Calculated properties

CsTlSnCl6 in F-43m was studied in mBJ, where its calculated E_g^dir − E_g (mBJ) equals 0.23 eV.
Zn6S5 in I-4m2 was studied in mBJ, where its calculated E_g^dir − E_g (mBJ) equals 0.17 eV.
ScAlCO in P63mc was studied in mBJ, where its calculated E_g^dir − E_g (mBJ) equals 1.07 eV.
LiAlTe2 in I-42d was studied in mBJ, where its calculated E_g^dir − E_g (mBJ) equals 0.09 eV.